1. 3C-CSi, Co dopant on a C site, charge +1, Co relaxed off the site, like an interstitial beside a vacancy, no free-carrier scattering, 1e20 defects/cm³: PBEsol (partly with r²SCAN force constants) + T-matrix and Boltzmann transport (remark: the same calculation in r2SCAN missed its lab check on dopants that give free carriers; the defect's scattering is probably a little low; may not be converged in the phonon mesh; from a small supercell, whose images affect the defect strongly; rough, as a distortion around the defect is nearly unstable) lattice thermal conductivity suppression (1 − κL/κL,0) at 300 K 74 %, extra thermal resistivity at T = 300 K 5.9 m K/kW
2. diamond cubic Si (Fd-3m), Se on Si's site, charge +1, 1 unpaired electron, no free-carrier scattering, 1e20 defects/cm³: HSE06 (partly with r²SCAN force constants) + T-matrix and Boltzmann transport (remark: the same calculation in r2SCAN missed its lab check on dopants that give free carriers; leaves out scattering by the defect's spin or reorientation; from a small supercell, whose images affect the defect strongly) lattice thermal conductivity suppression (1 − κL/κL,0) at 300 K 56 %, extra thermal resistivity at T = 300 K 7.3 m K/kW
3. wurtzite AlN, Pb dopant on an Al site, charge -1, no free-carrier scattering, 1e20 defects/cm³, averaged over directions: PBEsol (partly with r²SCAN force constants) + T-matrix and Boltzmann transport (remark: the same calculation in r2SCAN missed its lab check on dopants that give free carriers; the defect's scattering is probably a little low) lattice thermal conductivity suppression (1 − κL/κL,0) at 300 K 73 %, extra thermal resistivity at T = 300 K 8.6 m K/kW